{"formula": "Mg2TiNbN4", "sg": "P2/m", "xc": "r2SCAN meta-GGA", "ratio of absorption cross-section to particle volume for a small sphere suspended in water at wavelengths of 400 to 700 nm [μm²/μm³]": 6.9, "ratio of absorption cross-section to particle volume for a small sphere suspended in water at wavelengths of 700 to 1350 nm [μm²/μm³]": 14}
{"formula": "orthorhombic Ti₆CrIr₅", "sg": "Cmmm", "xc": "r2SCAN meta-GGA", "ratio of absorption cross-section to particle volume for a small sphere suspended in water at wavelengths of 400 to 700 nm [μm²/μm³]": 10, "ratio of absorption cross-section to particle volume for a small sphere suspended in water at wavelengths of 700 to 1350 nm [μm²/μm³]": 4.0}
{"formula": "tetragonal Ti₂Pt₂Cu", "sg": "P4/mbm", "xc": "r2SCAN meta-GGA", "ratio of absorption cross-section to particle volume for a small sphere suspended in water at wavelengths of 400 to 700 nm [μm²/μm³]": 14, "ratio of absorption cross-section to particle volume for a small sphere suspended in water at wavelengths of 700 to 1350 nm [μm²/μm³]": 4.8}
{"formula": "tetragonal BaCu₄SnP₂", "sg": "P4/mmm", "xc": "r2SCAN meta-GGA", "ratio of absorption cross-section to particle volume for a small sphere suspended in water at wavelengths of 400 to 700 nm [μm²/μm³]": 21, "ratio of absorption cross-section to particle volume for a small sphere suspended in water at wavelengths of 700 to 1350 nm [μm²/μm³]": 8.7}